DFT results

hybrid DFT (HSE06) predicts that a (100)-oriented film of YNi2Zn4 (about 10 Å thick (on the ordered crystal's own axes), with Ag for the outermost Zn) has a work function of 4.0 eV.
DFT (PBEsol) gives the (110) facet of tetragonal InSn (space group I4_1/amd) (5.1 Å film) a work function of 4.2 eV.
SCAN+rVV10 predicts that the (010) surface of Ti5Sb (space group Cmmm) (6.5 Å film) has a work function of 4.6 eV.
r²SCAN+SOC predicts that the (100) facet of tetragonal HfNi7As2 (space group I4/mmm) (3.7 Å film) has a work function of 4.4 eV.
DFT (PBEsol) predicts that the (100) facet of monoclinic YHf2Zr3N6 (space group C2/m) (13.7 Å film) has a work function of 2.4 eV.
DFT (r2SCAN) predicts that a (110)-oriented film of Sc2NiAl (about 9 Å thick) has a work function of 3.7 eV.
hybrid DFT (HSE06) predicts that the (100) facet of monoclinic Ti3MoN2 (space group C2/m) (8.5 Å film) has a work function of 3.2 eV.
DFT (r2SCAN) gives the (110) surface of La5Ag4Cu (space group P4/mmm) (7.8 Å film) a work function of 2.9 eV.
hybrid DFT (HSE06) gives the (001) facet of monoclinic PtNi3Si4 (space group P2_1/m) (11.3 Å film) a work function of 4.6 eV.
DFT (r2SCAN) gives the (10-10) facet of hexagonal ScAuIn (space group P6_3/mmc) (4.1 Å film) a work function of 3.2 eV.
DFT (PBEsol) predicts that the (11-20) facet of trigonal SrMgAu2Zn2 (space group P-3m1) (9.0 Å film) has a work function of 3.8 eV.
AM05 gives the (111) facet of cubic Cs2OsCl6 (space group Fm-3m) (11.7 Å film) a work function of 4.5 eV.